formula  space group  theory  result
Y2BiGaS6  P21/m  r2SCAN+rVV10 shifted to the HSE06 gap  n(589 nm) at 9° from the a axis 2.63; refractive index at 589 nm nearly normal to the ab plane 2.68; n (E ∥ b, λ = 589 nm) 2.78
Ba2CaCl6  Immm  r2SCAN+rVV10 shifted to the HSE06 gap  refractive index n along [100] at λ = 589 nm 1.73; n (E ∥ b, λ = 589 nm) 1.74; refractive index n_c at 589 nm 1.74
Pu2Si2O7  C2/m  r2SCAN shifted to the HSE06 gap  589 nm refractive index for polarization 11° off the c-axis 1.75; n(589 nm) at 22° from the a axis 1.83; n (E ∥ b, λ = 589 nm) 1.88
ZnV3O8  Cm  r2SCAN+U shifted to the HSE06 gap  n (E ∥ b, λ = 589 nm) 1.79; 589 nm refractive index for polarization 4° off the c-axis 2.03; refractive index (589 nm, nearly ⊥ bc plane) 3.16
Na2OsCl6  R-3  r2SCAN+rVV10 shifted to the HSE06 gap  ordinary refractive index at 589 nm 2.00; refractive index n_c at 589 nm 1.97
K2AgBr4  P4/mmm  r2SCAN+rVV10 shifted to the HSE06 gap  ordinary refractive index at 589 nm 1.98; refractive index n_c at 589 nm 1.67
Ga2SeS2  Imm2  r2SCAN shifted to the HSE06 gap  refractive index n along [100] at λ = 589 nm 2.53; n (E ∥ b, λ = 589 nm) 2.61; refractive index n_c at 589 nm 2.61
KMgZnBr5  C2/c  r2SCAN+rVV10 shifted to the HSE06 gap  n(589 nm) at 5° from the a axis 1.82; n (E ∥ b, λ = 589 nm) 1.83; refractive index at 589 nm nearly normal to the ab plane 1.85
C10H13O11Pr  P-1  r2SCAN+rVV10 shifted to the HSE06 gap  refractive index at 589 nm for light polarized at 48° to b 1.57; n(589 nm) at 29° from the a axis 1.81; 589 nm refractive index for polarization 35° off the c-axis 1.86
C24H46Cl2P2Pt  P-1  r2SCAN+rVV10 shifted to the HSE06 gap  589 nm refractive index for polarization 43° off the c-axis 1.69; n(589 nm) at 35° from the a axis 1.73; refractive index at 589 nm for light polarized at 35° to b 1.77
Li4Dy3YS8  R-3m  r2SCAN shifted to the HSE06 gap  ordinary refractive index at 589 nm 2.48; refractive index n_c at 589 nm 2.37
ordered W0.5Mo0.5S2  P-3m1  r2SCAN+rVV10 shifted to the HSE06 gap  ordinary refractive index at 589 nm 4.67; refractive index n_c at 589 nm 3.07